Crystal	Method	Valence offset (film less substrate) [eV]	Conduction offset (film less substrate) [eV]
P42/mnm MgF2(110) on P-4m2 CdZnTe2(100) [zincblende (110)]	r²SCAN+rVV10 with HSE06 band edges	-5.91	2.19